Q: What does DFT (PBEsol) give for trigonal Au2C2N2TeSe (P3m1, no. 156)?
A: The heat of formation is 0.55 eV/atom.

Q: What does HSE06 hybrid DFT give for tetragonal SnSe (I4/mmm, no. 139) (remark: doubtful: it includes the strain energy of another functional's geometry)?
A: The heat of formation is -0.37 eV/atom.
Experimentally, SnSe (SOL-B) has a formation enthalpy of -22.6 kcal/mol (298 K).

Q: What does rVV10 give for cubic BiLiRb2F6 (Fm-3m, no. 225)?
A: The heat of formation is -2.82 eV/atom.

Q: What does r2SCAN meta-GGA give for Ti2PtNiSi2 (R3m)?
A: The heat of formation is -0.92 eV/atom.

Task: estimate the SevenNet-l3i5 (machine-learned potential) result for hexagonal AlNiCe (P-62m, no. 189).
Answer: heat of formation -0.58 eV/atom

Q: What does DFT (PBEsol) give for CsCN (Pmmn)?
A: The heat of formation is -0.23 eV/atom.
Experiment gives CsCN (Pm-3m) a formation enthalpy of -121 kJ/mol (298.15 K).

Q: What does PET-OMat-S (machine-learned potential) give for orthorhombic Co2WY2 (Immm, no. 71)?
A: The heat of formation is -0.08 eV/atom.

Q: What does vdW-DF2 give for Ru6HfGe4 (P-6m2)?
A: The heat of formation is -0.04 eV/atom.

Task: estimate the HSE06 hybrid DFT result for rhombohedral Ta2LiNaO6 (R3, no. 146) (R3 chemical order, 23% hetero-pairs).
Answer: heat of formation -2.55 eV/atom

Task: estimate the rev-vdW-DF2 result for tetragonal Li2GeCl4 (I4/mmm, no. 139).
Answer: heat of formation -1.31 eV/atom

Task: estimate the PET-OMat-S (machine-learned potential) result for Rh2Pd3Pt3 (C222).
Answer: heat of formation 0.00 eV/atom

Q: What does HSE06 hybrid DFT give for rhombohedral Ga3Se2 (R-3m, no. 166) (remark: doubtful: it includes the strain energy of another functional's geometry)?
A: The heat of formation is -0.33 eV/atom.